Calculations on Pt9Li4H27 (P6/mmm) with r2SCAN meta-GGA yield a net moment of 0.00 μB per atom.
Calculations on OsBa2C2 (Pnnm) with r2SCAN meta-GGA yield a net moment of 0.00 μB per atom.